Formula; Space group; System; Theory; Greatest distance moved by any host atom [angstrom]
MoTaCN; #164; neutral O in an interstitial position, supercell of 32 atoms; r²SCAN; 0.560